Calculated properties

formula & space group & system & functional & remark & result \\
\hline
4H-SiC(11-20) with an overlayer of SiO2 & - & Si atom (bonded to 4 C at 1.87 to 1.95 Å; 3.0 Å from the defect's centre; 3.8 Å into the 4H-SiC from the interface) at a Si vacancy (charge -1; spin moment 1 μB; 2.2 Å into the 4H-SiC from the interface) in a stack & PBEsol ΔSCF on HSE06 geometries & atoms' shifts narrowly missed their lab check; one small model of the interface; includes a wider rearrangement of the stack; atoms move off their sites; the frozen core made Si's shifts 12% too large in test molecules & initial-state part of ΔEB(Si 2p) w.r.t. the mean EB of interior sites in 4H-SiC with the defect absent -0.31 eV; Si 2p binding energy shift due to final-state effects, relative to the average inside the 4H-SiC with the defect absent 0.00 eV \\
a-In–Ga–Zn–O with cation ratio In:Ga:Zn = 2:3:1 & - & O atom (bonded to 1 In and 2 Ga; 2.80 Å from the defect) at an O vacancy holding two H (charge 0; as two H on metals; the missing O was bonded to 2 In and 1 Ga; nearest metals Ga at 1.8 Å, In at 2.1 Å, In at 2.5 Å, Ga at 3.0 Å and Zn at 3.0 Å) & DFT (r2SCAN) & not checked against measurements; a learned potential made the glass; with the core hole its sign may differ & initial-state O 1s core-level shift (CLS) from the mean O binding energy in the defect-free film 0.86 eV; initial-state O 1s core-level binding energy shift relative to the same atom in the defect-free structure 0.35 eV \\
the reaction HfCp2Cl2* + Si* → HfCp2Cl* + SiCl* on Si-terminated HfSi(210) (axes b < c < a) & - & - & harmonic transition-state theory on RPBE//rev-vdW-DF2 & only an estimate, as no saddle converged & log10 k_fwd (s⁻¹ per site, unit coverages) at 200 °C 3.6; log10 k_fwd (s⁻¹ per site, unit coverages) at 300 °C 5.2; log10 k_fwd (s⁻¹ per site, unit coverages) at 400 °C 6.2; log10 of the site-normalized backward rate constant in s⁻¹ at unit coverages, 300 °C 12.9 \\
Ga-Zn-O in the amorphous phase (Ga:Zn at. ratio 1:2) & - & O atom (bonded to 1 Ga and 2 Zn; 3.62 Å from the defect) at an O vacancy (charge +2; the missing O was bonded to 1 Ga and 2 Zn; nearest metals Zn at 2.1 Å, Zn at 2.1 Å, Ga at 2.5 Å, Zn at 2.9 Å and Zn at 3.3 Å) & HSE06 on r2SCAN geometries & such values missed their lab check; a learned potential made the glass; includes a lasting rearrangement of the glass & ¹⁷O quadrupole coupling C_Q (eQV_zz/h) 4.82 MHz \\
dissociation of SiH2Cl2* into SiH2Cl* and Cl* on the Si-terminated C54 TiSi2(111) surface precovered with 5.9 I atoms/nm² & - & 1.36 nm² cell & harmonic transition-state theory on r2SCAN+rVV10//rev-vdW-DF2 & the same calculation in rev-vdW-DF2 missed its lab check on clean surfaces' barriers; the layer has a lower arrangement that the search missed; the surface itself rearranges; counts from the reactant's rearranged layer; the saddle is mainly another motion than the bond's breaking & log10 γ (reaction probability per gas-phase collision with the surface, no blocking by the layer, 300 °C) -13.1 \\
4H-SiC(000-1), with one H on each top C atom & - & etch step (*Si)3CH + O(g) → (*Si)3C• + OH(g) (O• taking H), 0.98 nm² cell & HSE06-D3(BJ)//r2SCAN+rVV10 & this method missed its lab check on barriers; on the hexagonally stacked one of this polytype's two terraces; semilocal DFT tends to lower or remove radicals' barriers & transition-state energy relative to the separated reactants -0.10 eV \\
zinc-blende aluminum antimonide & - & titanium substituting for aluminum, charge -1, 2 unpaired electrons, no free-carrier scattering, 1e20 defects/cm³ & r2SCAN + T-matrix and Boltzmann transport & this method missed its lab check on dopants that give free carriers; the defect's scattering is probably a little low; leaves out scattering by the defect's spin or reorientation & average phonon-defect scattering rate at 0.5 THz 0.085 ns⁻¹; average phonon-defect scattering rate at 1 THz 2.0 ns⁻¹; average phonon-defect scattering rate at 1.5 THz 37 ns⁻¹; average phonon-defect scattering rate at 2 THz 71 ns⁻¹; average phonon-defect scattering rate at 3 THz 37 ns⁻¹ \\
o-hafnium oxide & Pca21 & lutetium substituting for hafnium, charge 0, spin 1/2, about C1 symmetry, nucleus: O with 3 Hf at 2.05 to 2.15 Å, 2.72 Å from the atom with the most spin & r2SCAN on HSE06 geometries & a lower, rearranged state exists; the defect's images may have set the spin's place; the electron may be partly the host's own; in a test radical the isotropic part was over 25% off the all-electron value & ¹⁷O A_iso -7.56 MHz; anisotropic ¹⁷O hyperfine coupling constant b (A∥ = a + 2b) -8.24 MHz \\
4H-SiC (P63mc) with Ti on 2.78% of the Si sites (1.3×10²¹ cm⁻³) & - & periodic array of neutral dopants, site beside 4 C (quasi-cubic), at the undoped r2SCAN lattice, site symmetry 3m, no spin-orbit coupling & LAK on r2SCAN geometries & the same calculation in HSE06 missed its lab check; another form is close in energy, and other methods may prefer it; other states lie between the host-like edges & theoretical Eg(doped) − Eg(undoped), taken between host-like band edges 0.011 eV \\
one cadmium atom on an unsupported 1H-WS2 monolayer with two neighbouring sulfur vacancies on the upper side & - & - & RPBE on r2SCAN+rVV10 geometries & not checked against measurements; assumes that the spin changes freely & out-of-plane diffusion barrier across the sheet from the top side, from the landing site 5.96 eV; penetration barrier from below, relative to the landing site 6.54 eV \\
gaseous Mn(CF3)(CO)5⁻ & - & doublet, in loosely held pieces, anion of: pentacarbonyl(trifluoromethyl)manganese & ωB97X-D3(BJ) & - & q_Hirshfeld(Mn) -0.11 e; Hirshfeld spin population on the Mn atom 0.62 \\
cubic Al4Sb3As & P-43m & manganese interstitial defect, an ordered alloy & hybrid DFT (HSE06) & a lower state may be missing; a less sure level; this method missed its lab check on levels & ZPL energy for hole capture by the +1 charge state 0.94 eV; reorganisation energy λ for hole capture by a centre of charge +1 0.13 eV; average phonon energy for hole capture in charge state +1 34 meV; Huang–Rhys factor (lower bound) for hole capture in the +1 charge state 3.8; classical hole capture barrier from the configuration coordinate diagram (initial charge +1) 1.24 eV; luminescence peak if a centre of charge +1 captures a hole radiatively 0.81 eV \\
homogeneous gas reaction in which TaH3Cl2 and SiH4 swap ligands to yield TaH4Cl and SiH3Cl & - & - & PW6B95-D3(BJ)//ωB97X-D3(BJ) & not checked against measurements & ΔrH(298 K) 123.5 kJ mol⁻¹ \\
V_O–N complex near the a-SiO2/a-InGaZnO4 interface & - & 6.3 Å into the amorphous InGaZnO4 from interface 2 & DFT (r2SCAN) & one site in one model; the glass itself may hold the carrier; includes a wider rearrangement of the stack; an unsure charge correction; its depth differs with its charge; the same calculation in HSE06 missed its lab check & Et − Ev (+5/+4), a-InGaZnO4 0.66 eV; Et − Ev (+4/+3), a-InGaZnO4 0.81 eV \\
reaction AlCpI2* → AlCpI* + I* on Al/Cu-terminated θ-CuAl2(101) & - & - & harmonic transition-state theory on RPBE//rev-vdW-DF2 & - & log10 of the forward rate constant in s⁻¹ at 200 °C 12.7; log10 of the forward rate constant in s⁻¹ at 300 °C 12.7; log10 of the forward rate constant in s⁻¹ at 400 °C 12.7; base-10 logarithm of the reactive sticking coefficient at 300 °C -0.2 \\
α-cristobalite SiO2(101) slab with single (Q3) silanols at a coverage of 4.9 nm⁻² & - & Zr atom (in C6H17N3Zr; bonded to 3 N and C, and to 2 O of the surface) of the adsorbed product of the step O-Zr(NMe2)3* + O → O-Zr(NMe2)2(NMeCH2)* + OH (earlier: Zr(NMe2)4 binds at O-H and loses NMe2 as HNMe2), coverage 0.61 per nm² & HSE06 ΔSCF on r2SCAN+rVV10 geometries & its lab check passed, but had no case like this; its calibration, in a metal, may not carry over; the product may have lower forms; less sure for a transition metal in a compound & Zr 3d5/2 BE (vs. E_vac of the adsorbate-free surface, one-point calibration to experiment) 185.96 eV \\
HZO (HfZrO4) & Pc & defect pair of lanthanum substituting for zirconium and a hydrogen interstitial defect, polar orthorhombic phase, Hf and Zr in alternate (001) planes, charge -1, spin 1/2, about C1 symmetry, nucleus: Hf with 7 O at 2.04 to 2.25 Å, 3.46 Å from the atom with the most spin & hybrid DFT (HSE06) & hardly checked against measurements for such a metal; this charge is never the stable one; the isotropic part lacks core polarization & principal component of A(¹⁷⁷Hf) with the smallest absolute value 10.6 MHz; ¹⁷⁷Hf principal hyperfine coupling constant (middle by magnitude) 11.6 MHz; hafnium-177 hyperfine interaction tensor eigenvalue farthest from zero 11.9 MHz \\
pristine Ru(0001) & - & band of the B-Cl stretch of Cl bonded to B and Ru (mixed with the Ru-B stretch of B bonded to two Cl and three Ru; one mode per cell) at the reacting site after the step BCl3 → BCl2* + Cl*, 1.0 nm² cell & r2SCAN+rVV10 & the product may have lower forms & proportion of the band due to the named motion 41 % \\
acetic acid adsorbed on Cu(100), with half a layer of Cl in fourfold hollows (c(2×2)) & - & coverage 0.99 per nm², intact & rev-vdW-DF2 & not checked against measurements & E_ads (negative for stable adsorption) -0.26 eV \\
polar Pca2₁ Hf0.5Zr0.5O2 with cation-site fractions of 6.25% La and 6.25% Ta & - & (001) film at +2% biaxial strain, one quasi-random Hf14Zr14La2Ta2O64 cell & r2SCAN+rVV10 & - & unit-cell volume per cation site 35.11 Å³; average anion off-centring along the polar direction, relative to the fluorite sites 0.249 Å; in-plane film stress, averaged over the two in-plane directions (tensile > 0) 7.5 GPa \\
hydroxylated α-Al2O3(0001), with 15.3 bridging OH per nm² & - & C atom (bonded to 3 H and C; one of 4 alike) of intact adsorbed Ti(OEt)4, coverage 0.73 per nm² & HSE06 ΔSCF on r2SCAN+rVV10 geometries & its lab check passed, but had no case like this & C 1s BE (vs. E_vac of the adsorbate-free surface, one-point calibration to experiment) 289.63 eV \\
In2O3 in the amorphous phase & - & In atom (bonded to 4 O; 3.65 Å from the defect) at an O vacancy with one H 2.6 Å away (charge -1; as H on metal; the missing O was bonded to 4 In; the metals nearest to the vacant site are In at 1.8 Å, In at 2.1 Å, In at 2.3 Å, In at 3.0 Å and In at 3.9 Å) & HSE06 on r2SCAN geometries & such values missed their lab check, which had only other elements; a learned potential made the glass; it may ionize in a larger cell; metals trap two of the electrons, and in HSE06 such forms are almost never as stable as charge +1 & C_Q(¹¹⁵In) 408 MHz \\
Ir & Fm-3m & cleavage on the (210) plane, cut between atomic planes 0.86 Å apart & DFT (r2SCAN) & - & broken-bond density 60.5 per nm²; longitudinal elastic constant normal to the plane 690 GPa \\
substitutional Nb on the Ni site 3.8 Å below the Ni-terminated δ-Ni2Si(100) surface & - & axes b < a < c & rev-vdW-DF2 & a whole plane shifted sideways, so it may depend on the slab's size & height of the niobium atom over the uppermost atoms of the pristine surface -3.40 Å; off-center displacement of Nb 0.39 Å; d_min(Nb–Si) 2.48 Å; d_min(Nb–Ni) 2.59 Å; Bader charge on Nb 0.90 e; maximum relaxation distance of any host atom 0.51 Å \\
In-Ga-O in the amorphous phase (In:Ga at. ratio 3:1) & - & O atom (bonded to 2 In and 1 Ga; 3.99 Å from the defect) at an O vacancy (charge +2; the missing O was bonded to 3 In and 1 Ga; nearest metals In at 2.2 Å, Ga at 2.2 Å, In at 2.3 Å, In at 2.5 Å and In at 3.3 Å) & DFT (r2SCAN) & not checked against measurements; a learned potential made the glass; the structure isn't a minimum in HSE06; without the cell's charged background, about 0.2 eV higher per unit of positive charge; with the core hole its sign may differ & initial-state O 1s core-level shift (CLS) from the mean O binding energy in the defect-free film 0.26 eV; initial-state O 1s core-level binding energy shift relative to the same atom in the defect-free structure 0.18 eV \\
interstitial H in the near-interface region of the Al2SiO5/GaN(0001) system & - & 3.9 Å into the GaN from interface 1, the Ga face, (0001), of GaN against Al2SiO5, bonded to 1 N at charge +1, bonded to 3 Ga at charge -1 & hybrid DFT (HSE06) & one site in one model; a metastable level; the H stays a proton, with its electrons on the stack's own atoms; its depth differs with its charge; this method missed its lab check; includes rebonding & ε_vert(-1→0) − E_VBM(GaN) 1.05 eV; relaxation energy after the vertical transition from charge -1 to 0 1.11 eV; mass-weighted displacement ΔQ between charge states 0 and -1 6.0 amu^½ Å \\
In-Zn-O in the amorphous phase (In:Zn at. ratio 1:2) & - & Zn atom (neighbours O at 1.87, 1.91 and 1.93 Å; nearest metal Zn at 2.79 Å; 2.8 Å from the defect) at an O vacancy (charge +2; the missing O was bonded to 4 Zn; nearest metals Zn at 2.0 Å, Zn at 2.4 Å, Zn at 2.8 Å, Zn at 2.8 Å and Zn at 3.1 Å) & HSE06 ΔSCF on r2SCAN geometries & not checked against measurements; a learned potential made the glass; includes a lasting rearrangement of the glass; without the cell's charged background, about 0.2 eV higher per unit of positive charge & Zn 2p core-level binding energy shift relative to the Zn average in the defect-free film 0.98 eV \\
SiH2Cl2* decomposition to SiH2Cl* + Cl* over Co/Si-terminated CoSi(100) with 13.7 atoms/nm² of predeposited silicon & - & 1.17 nm² cell & harmonic transition-state theory on RPBE//rev-vdW-DF2 & the reactant is unbound in this method, so this means little & log10 of the forward rate constant in s⁻¹ at 200 °C 4.2; log10 of the forward rate constant in s⁻¹ at 300 °C 5.6; log10 of the forward rate constant in s⁻¹ at 400 °C 6.5 \\
the aqueous cleavage of the Si-O bond of Si(NH2)3-OSiH3 (a cluster model of silicon oxynitride) by HF with H3PO4 & - & 3 further explicit waters, etchant at 1 mol/L, its parts already together, associative path & PBE0-D3(BJ)/SMD//B3LYP-D4 & this method missed its lab check & free energy of transition state TS4 relative to the separated reactants, Si-O formation with transfer of one H, 25 °C -42.9 kJ mol⁻¹; Gibbs free energy of the fourth intermediate (adduct) relative to the separated reactants at 25 °C -138.0 kJ mol⁻¹; Gibbs energy of the fifth transition state relative to the separated reactants (Si-O breaks and 2 H transfers, 25 °C) -42.3 kJ/mol; relative Gibbs energy of the post-reaction complex (25 °C, separated reactants as zero) -90.0 kJ mol⁻¹ \\
zinc-blende SiGe & - & mercury substituting for silicon, an ordered alloy, charge -1, spin 1/2, about Cs symmetry, nucleus: Hg with 4 Ge at 2.50 to 2.63 Å, part of the defect, 2.63 Å from the atom with the most spin & hybrid DFT (HSE06) & sensitive to the k-mesh; the isotropic part lacks core polarization & isotropic ¹⁹⁹Hg hyperfine coupling a -378 MHz; anisotropic ¹⁹⁹Hg hyperfine constant b (A∥ = a + 2b) 140 MHz \\
surface reaction Al(CH3CH(CH2)CH3)Cl(ads) → AlCl(ads) + CH3CH(CH2)CH3(ads) on RuAl(110) with Al/Ru termination & - & - & r2SCAN+rVV10//rev-vdW-DF2 & the same calculation in rev-vdW-DF2 missed its lab check; the slab's lower magnetic state isn't used & reaction barrier measured from the adsorbed reactant 0.24 eV \\
bare Rh(111) & - & band of the rock of CH3 bonded to N (the 3rd highest in wavenumber of 3 such; one mode per cell) at the reacting site before the step NMe2* + H* → HNMe2 (earlier: HNMe2 dissociates at a bond to H), 1.0 nm² cell & rev-vdW-DF2 & such values missed their lab check in r2SCAN+rVV10 & harmonic normal-mode frequency 1034 cm⁻¹ \\